Calculated properties

## bixbyite diindium trioxide, aluminum substituting for indium paired with aluminum substituting for indium (Al$_{In}$–Al$_{In}$), charge +1, spin 1/2, on the In site with 6 O at a mean 2.18 Å and the In site with 6 O at a mean 2.19 Å, about C1 symmetry, nucleus: In with 6 O at 2.17 to 2.22 Å, 3.88 Å from the atom with the most spin
HSE06 results
¹¹⁵In nuclear quadrupole coupling constant: 177 MHz
EFG asymmetry (V$_{xx}$ − V$_{yy}$)/V$_{zz}$: 0.05
∫(ρ↑ − ρ↓) dV over the atom's Voronoi cell: 0.001 electrons
PAW-sphere s spin population of the atom: -0.002 electrons
N$_d$↑ − N$_d$↓ in the atom's PAW sphere: 0.002 electrons

## ML NbOBr$_2$ (structure type: NbOI$_2$), +2% along the metal-oxygen chain axis, halogen-bridged axis held at its value, relaxed from the polar configuration
PBEsol results
remark: not checked against measurements
VB edge position relative to E$_{vac}$ on the upper side: -5.634 eV
CBM energy referenced to the top-surface vacuum level: -4.674 eV

## (10-10) surface of AlN with one NH$_2$ group bonded to each outermost aluminum and one hydrogen atom to each outermost nitrogen, band of the antisymmetric Si-C stretch of CH3 bonded to Si (mixed with the rock of CH3 bonded to Si; 2 modes per cell) at the reacting site after the step N-H* + SiMe3(NMe2) → N-SiMe3* + HNMe2, slab model with a cell area of 0.9 nm²
PBEsol results
remark: not checked against measurements; the product may have lower forms
IR intensity per cell with the field normal to the surface: 0.7 km/mol

## orthorhombic nickel monogermanide [Pnma], MnP-type, b < a < c, (010)[100] shear, all other stress components relaxed
r2SCAN results
separation of the nickel–germanium neighbours most extended by the load when sheared to 0% strain: 2.444 Å
separation of the nickel–germanium neighbours most extended by the load when sheared to 1.4% strain: 2.461 Å
separation of the nickel–germanium neighbours most extended by the load when sheared to 3.5% strain: 2.489 Å
separation of the nickel–germanium neighbours most extended by the load when sheared to 7% strain: 2.541 Å
separation of the nickel–germanium neighbours most extended by the load when sheared to 10.5% strain: 2.600 Å
separation of the nickel–germanium neighbours most extended by the load when sheared to 14% strain: 2.669 Å

## amorphous InGaZnO4 with 6.9 OH per nm², band of the antisymmetric C-H stretch of CH2 bonded to C and O (3 modes per cell) at the reacting site after the step O-H* + Si(OEt)4 → O-Si(OEt)3* + EtOH, 1.2 nm² cell
r²SCAN+rVV10 results
remark: one small patch, and a learned potential made the glass; the product may have lower forms
⟨d⟩ of the stretching bonds: 1.095 Å
longitudinal interatomic force constant (Cartesian IFC) of the bond: 29.2 eV/Å²

## Ge dangling bond with three Ge back-bonds in the near-interface region of Ge(001) covered by Al$_2$O$_3$, 0.7 Å into the Ge from interface 1, the upper (001) face of Ge against Al2O3, total charge 0, reaction: Ge-H → H in one of that atom's back bonds
HSE06 results
remark: one path at one site in one model; not checked against measurements
energy difference between final and initial states, E$_f$ − E$_i$: 0.56 eV

## aqueous [Pt(HSO$_4$)(H$_2$O)$_3$]⁺ ion, square planar, singlet, ligand bound by 1 sulfuryl O, protonated at sulfuryl O; ligand, in any protonation state: sulfate
B3LYP-D4/C-PCM with no outer waters results
d(O–H) of the most positively charged hydrogen: 0.976 Å
vibrational ZPE: 279.7 kJ mol⁻¹
co-ordination number of the platinum centre: 4

## pristine InP (110) facet, C atom (in CH3O; bonded to 3 H and O) of the adsorbed product of the step MeOH → OMe* + H* (MeOH dissociates at a bond to H), surface coverage 0.68 nm⁻²
PBEsol ΔSCF on r²SCAN+rVV10 geometries results
remark: not checked against measurements; the product may have lower forms
C 1s CLS (reference: C bonded to 3 H and O in gas-phase MeOH): -2.53 eV

## low-cristobalite SiO$_2$(101) (single-silanol coverage: 4.9 nm⁻²), band of the O-H stretch of weakly hydrogen-bonded OH bonded to Si (one mode per cell) at the reacting site before the step O-SiMe3* + MgCp2 → O-Mg(C5H5)* + Si(C5H5)Me3 (earlier: SiMe3(NMe2) binds at O-H and loses NMe2 as HNMe2), slab model with a cell area of 1.6 nm²
PBEsol results
⟨d⟩ of the stretching bonds: 0.978 Å

## acetic acid adsorbed on bare amorphous Al2O3, coverage 0.90 per nm², reacted: split into C2H3O2 (on Al) and H (on O), 1 O-H bond opened
ωB97M-V//r²SCAN+rVV10 results
remark: not checked against measurements; one small patch, and a learned potential made the glass; other products may be lower
reaction energy for chemisorption from the gas, with reaction at the surface (negative = exothermic): -2.37 eV

## gaseous Sn(dmae), name: (2-dimethylaminoethoxo)tin
ωB97M-V//ωB97X-D3(BJ) results
remark: not checked against measurements
adiabatic electron affinity (rearranged anion): 0.29 eV

## m-HfO$_2$(-111) surface with mixed hydroxylation, 2.3 bridging and 2.3 terminal OH per nm², reaction O-H* + W(NtBu)2(NMe2)2 → O-W(NtBu)2(NMe2)* + HNMe2 (first ligand exchange), 1.31 nm² simulation cell
HSE06-D3(BJ)//r²SCAN+rVV10 results
remark: r2SCAN+rVV10 missed its lab check on barriers; a lower path may exist
activation barrier relative to the adsorbed state: 0.17 eV
E$_{TS}$ relative to separated reactants: -1.84 eV
reverse barrier from the adsorbed products: 0.01 eV

## Pca2_1 ZrO$_2$ (001) slab in vacuum (6 cation layers), [001] polar axis, 1×2 in-plane cell, 1 OH⁻ per 53 Å² cell bound to the positive side, each balanced by one H⁺ bound to the negative side
PBEsol on r²SCAN+rVV10 geometries results
remark: not checked against measurements; includes the effect of the field from its faces' net charge; rough, as the bare film leaves this phase
E$_{ads}$ per charge pair put on the faces of the bare film by taking up H$_2$O (negative if favourable): -0.115 eV

## cubic Sc2O3 [Ia-3], Mg on Sc's site next to a vacancy of O, charge -1, on the Sc site with 6 O at 2.12 Å
r2SCAN results
remark: such values missed their lab check
O 1s binding-energy shift from the defect-free crystal in the initial-state approximation (average of 2 atoms 2.2 Å from the defect center): -0.45 eV
O 1s binding-energy shift from the defect-free crystal in the initial-state approximation (average of 2 atoms 2.5 Å from the defect center): -0.53 eV
O 1s binding energy shift from the defect-free crystal in the initial-state approximation, for one atom 3.2 Å from the defect centre (lower value of 2 site types at this distance): -0.53 eV
O 1s BE shift vs. defect-free bulk in the initial-state approximation (single atom 3.2 Å from the defect centre, higher-valued of 2 environments at this distance): -0.15 eV
initial-state chemical shift of the oxygen 1s binding energy for one atom 3.3 Å from the centre of the defect, referenced to the perfect lattice: -0.20 eV
initial-state chemical shift of the oxygen 1s binding energy for one atom 3.4 Å from the centre of the defect, referenced to the perfect lattice: -0.20 eV

## MoOCl$_3$(g) + CH$_3$CH(CH$_3$)OH(g) → MoO(CH$_3$CH(CH$_3$)O)Cl$_2$(g) + HCl(g)
ωB97X-D3(BJ) results
ΔS‡(298 K, 1 bar) relative to separated reactants on the doublet surface: -196.0 J/(mol K)
zero-point vibrational energy contribution to the enthalpy of activation from separated reactants along the doublet path: -7.1 kJ mol⁻¹

## rock-salt magnesium monoxide, boron substituting for magnesium paired with boron substituting for magnesium (B$_{Mg}$–B$_{Mg}$), charge -1, C2v symmetry, local vibrational mode: the 3rd highest of 5, shared by the defect's B and B
r2SCAN results
remark: its lab check passed, but had no case like this
harmonic wavenumber: 915 cm⁻¹
harmonic LVM frequency with the defect's B pair as ¹⁰B–¹⁰B instead of ¹¹B–¹¹B: 940 cm⁻¹

## Al2SbAs [P-4m2], S on As's site, an ordered alloy, with the pure elements as reservoirs
HSE06 results
remark: not checked against measurements
midgap formation energy: -0.26 eV
most stable charge state with the Fermi level at midgap: 1 e
defect formation energy at the valence band maximum (q = +1): -0.93 eV

## beta-gallium sesquioxide [C2/m], beryllium substituting for gallium (Be$_{Ga}$), Ga site with O coordination number 4 and average bond distance 1.84 Å, supercell moment 2 μB for charge +1, 1 μB for charge 0
HISS results
remark: the same atoms are lower as another defect; the host also self-traps holes; such barriers missed their lab check, and real ones can be far lower
classical barrier for hole capture at charge state 0 (configuration-coordinate diagram): 0.03 eV
hole capture barrier from Marcus theory (initial charge state 0): 0.03 eV

## Nb [Im-3m], Ca migration by the vacancy mechanism, on Nb's site, paired with a vacancy of Nb
RPBE on r²SCAN geometries results
remark: not checked against measurements
migration barrier in all three dimensions: 0.88 eV
peak energy of the highest impurity–vacancy exchange step, measured from the most strongly bound impurity–vacancy pair: 0.04 eV
solute–vacancy binding energy (positive = attractive): 0.94 eV

## N-terminated (10-11) surface of epsilon-phase TaN containing one Ru-on-Ta point defect at a depth of 0.6 Å
r²SCAN+rVV10 on rescaled rev-vdW-DF2 geometries results
remark: the same calculation in rev-vdW-DF2 missed its lab check on pure metals
Ru_Ta defect formation energy with chemical potentials from solid Ru and solid Ta: 2.16 eV
segregation energy relative to the equivalent site 3.7 Å below the surface (negative if this site is favored): -2.31 eV

## lone Ir adatom on 3% biaxially compressed Ti(0001)
PBEsol results
remark: a lower site may have been missed; the program warned about an electronic state; the clean slab's structure differs between functionals
minimum adatom–Ti distance in the ground-state adsorption geometry: 2.37 Å
Δz from the clean surface's topmost atom, at the most stable binding site: 1.25 Å
Hirshfeld spin moment (absolute value) of the adsorbed atom at its global-minimum adsorption site: 0.00 μ_B

## short-circuited bottom SrRuO$_3$(001) (SrO-terminated) / tetragonal P4mm PbTiO$_3$(001) / top Ag(001) capacitor, 17 cation planes thick, ending in TiO2, cubic perovskite SrRuO3 and fcc Ag strained to fit the film, abrupt single-domain model, polarized away from the top interface, reached by spontaneous reversal from the opposite polarity, planes counted from the interface that the polarization points away from
r²SCAN+rVV10 results
remark: not checked against measurements; the top electrode is strained by up to 5.0%
out-of-plane polar off-centering of cations relative to anions in cation plane 13: 0.25 Å
out-of-plane polar off-centering of cations relative to anions in cation plane 14: 0.31 Å
out-of-plane polar off-centering of cations relative to anions in cation plane 15: 0.24 Å
out-of-plane polar off-centering of cations relative to anions in cation plane 16: 0.29 Å
out-of-plane polar off-centering of cations relative to anions in cation plane 17: 0.19 Å

## reaction AlH3(N(CH3)3)* → AlH3* + N(CH3)3* on Al/Co-terminated CoAl(110) precovered with 17.6 Co per nm², periodic surface cell of 0.91 square nanometres
optB88-vdW//rev-vdW-DF2 results
remark: the same calculation in rev-vdW-DF2 missed its lab check on clean surfaces' barriers; an adsorbed state may be short-lived; it may split as it lands; the barrier may be far too high, as the path may not begin at the reactant's lowest pose; the path may rise further; only an estimate, as no saddle converged; further bonds break past the saddle
activation energy (E$_a$) relative to the adsorbed reactant state: 3.28 eV

## an extra Co atom in amorphous In2O3, Fermi level at mid-gap
r²SCAN+rVV10 on r²SCAN geometries results
remark: not checked against measurements; a learned potential made the glass
charge state with the lowest formation energy: 3 e

## ferroelectric Pca2_1 Hf$_{0.5}$Zr$_{0.5}$O$_2$(001) film sandwiched between Ti-terminated TiN(111) electrodes under short-circuit conditions, 8 cation planes thick, ordered alloy, rock-salt TiN strained to fit the film, abrupt single-domain model, polarization counted from cubic fluorite, with Ta in place of the metal of the electrode's first plane at its top interface
spin-polarized r²SCAN+rVV10 on geometries relaxed without spin results
remark: not checked against measurements
energy per unit area for upward polarization relative to downward: -0.29 J m-2

## gaseous Co(MeCp)H, name: hydrido(methylcyclopentadienyl)cobalt
G0W0@ωB97X-D3(BJ)//ωB97X-D3(BJ) results
remark: not checked against measurements
negative of the energy of occupied level 19 relative to vacuum, counted from the highest, degenerate levels grouped: 13.8 eV
negative of the energy of occupied level 20 relative to vacuum, counted from the highest, degenerate levels grouped: 13.9 eV
negative of the energy of occupied level 21 relative to vacuum, counted from the highest, degenerate levels grouped: 14.1 eV
negative of the energy of occupied level 22 relative to vacuum, counted from the highest, degenerate levels grouped: 14.6 eV
negative of the energy of occupied level 23 relative to vacuum, counted from the highest, degenerate levels grouped: 14.7 eV
negative of the energy of occupied level 24 relative to vacuum, counted from the highest, degenerate levels grouped: 14.7 eV

## protolytic elimination of HCl from Ru(NH$_2$)Cl$_3$ + NH$_3$ to form Ru(NH$_2$)$_2$Cl$_2$ in the gas phase
transition-state theory with Eckart tunneling on PBE0-D3(BJ)//ωB97X-D3(BJ) results
remark: the same calculation in ωB97M-V missed its lab check on rates; the pair may be trapped as a complex
log10(k$_∞$/cm³ molecule⁻¹ s⁻¹) at 100 °C: -14.6
log10(k$_∞$/cm³ molecule⁻¹ s⁻¹) at 200 °C: -14.4
log10(k$_∞$/cm³ molecule⁻¹ s⁻¹) at 300 °C: -14.3
log10(k$_∞$/cm³ molecule⁻¹ s⁻¹) at 400 °C: -14.1

## copper [Fm-3m], ordered alloy with Zn on 1 of 16 Cu sites, Cu$_{15}$Zn (neutral, Im-3m), loaded in tension along [110] with the transverse and shear stresses relaxed
PBEsol results
true stress at 10% tensile strain: 4.78 GPa

## aqueous silicon–hydrogen bond oxidation in the SiH(SiH$_3$)$_2$–H cluster model of Si with H$_2$O$_2$ as the oxidizer, concerted (one-step) oxidation with 1 M etchant and no further explicit water molecules
PBE0-D3(BJ)/SMD//B3LYP-D4 results
remark: this method missed its lab check; the change with temperature is unreliable; another saddle is lower in this method
log10 of the Eyring rate constant per bond (s⁻¹) at 80 °C and 1 M etchant: -13.0

## amorphous Ga-Zn-O with Ga:Zn = 1:5, Zn atom (bonded to 4 O at 1.90 to 2.07 Å) (the higher in coupling of 2 such), non-defective cell, melt-quench realization 5
r2SCAN results
remark: such values missed their lab check; a learned potential made the glass
C_Q(⁶⁷Zn): 26.0 MHz
electric-field-gradient (EFG) asymmetry η: 0.34

## gaseous AsMe2(OtBu)⁺, doublet, cation of: (tert-butoxy)dimethylarsine
ωB97X-D3(BJ) results
q$_{Hirshfeld}$(As): 0.57 e
min. Hirshfeld charge per Me ligand: 0.14 e
max. Hirshfeld charge on one Me ligand: 0.15 e
Hirshfeld charge on the tert-butoxide ligand: 0.13 e
Hirshfeld spin population ρ$_{spin}$(As): 0.58
min. Hirshfeld spin pop., single CH3 ligand: 0.09

## amorphous Sc2Al, melt-quenched, atoms at rest
PBEsol + Kubo-Greenwood results
remark: the same calculation in r2SCAN missed its lab check on glasses; a learned potential made the glass
residual resistivity ρ$_0$: 197 micro-ohm cm